HSE06 hybrid DFT run on WTiNb2C4 (Pmm2), on the lattice of WTiMo2C4 finished: calculated band gap = 0.0 eV
LDA+U run on CaMnSe2O8 (C2/m) finished: largest spin moment on one atom = 4.509 μB
HSE06 hybrid DFT run on Ru2Rh4In5Ga (I4mm), +1% [110] uniaxial strain finished: calculated band gap = 0.0 eV
WC run on WC-type hafnium monosulfide (P-6m2) finished: density of states within about 0.2 eV of the Fermi level = 0.071 states/eV per atom
r2SCAN meta-GGA run on 2H-gold, -1% [11-20] uniaxial strain finished: density = 18.68 g/cm³, mean distance to the nearest neighbour = 2.857 Å, shortest distance from Au to its first shell of neighbours = 2.857 Å, longest distance from Au to its first shell of neighbours = 2.955 Å; vs measured: unstrained Au (Fm-3m): density 19280 kg/m³ (bulk)
rVV10 run on Sr2MgAg (P4mm) finished: calculated band gap = 0.0 eV
DFT (PBEsol) run on MgGa2SiN4 (I-42m), at 9 gigapascals finished: volume = 10 Å³/atom
PET-MAD-S 1.6 (machine-learned potential) run on Zn2GaPN4 (I-4), +1% biaxial strain in the (001) plane (remark: without LO-TO splitting) finished: top optical phonon = 860 cm-1
DFT (PBEsol) run on LuTaN2O (Ima2) finished: static permittivity = 110
DFT (PBEsol) run on AlSb (F-43m), +2% biaxial strain in the (111) plane finished: calculated band gap = 0.8 eV; vs measured: unstrained AlSb (sphalerite, F-43m): band gap 1.6 eV (298 K)
DFT (PBEsol) run on Ba2CuZn (R3m) finished: lowest optical phonon at the zone centre (negative if imaginary) = 45.00 cm⁻¹
AM05 run on CuAuSb4 (Fdd2) finished: density of states within about 0.4 eV of the Fermi level = 0.426 states/eV per atom, energy of mixing from CuSb2 and AuSb2 in the Pnnm structure = -1.623 meV/atom
r2SCAN meta-GGA run on Cu2CrInO4 (C2/m) (remark: not the ground state; doubtful) finished: hole mass (harmonic mean over directions) = 1.958 m_e
r2SCAN meta-GGA run on diamond-cubic Ge (Fd-3m) finished: density = 5.279 g/cm³, mean distance to the nearest neighbour = 2.457 Å, lattice constant a = 5.675 Å, mean distance from the Ge site to its 4 nearest neighbours = 2.457 Å; vs measured: density 5.32 g/cm³ (α), a = 5.658 Å (diamond, table headed low temperature)
vdW-DF3-opt2 run on Ta3TeS (Cmcm) finished: density of states within about 0.4 eV of the Fermi level = 0.594 states/eV per atom, energy of mixing from Ta3Te2 and Ta3S2 in the I4/mmm structure = -9.257 meV/atom
PET-MAD-S 1.6 (machine-learned potential) run on HfSc3Ga4Sb4 (I4mm), at the lattice parameters of HfTi3Ga4Sb4 (remark: without LO-TO splitting) finished: top optical phonon = 321 cm-1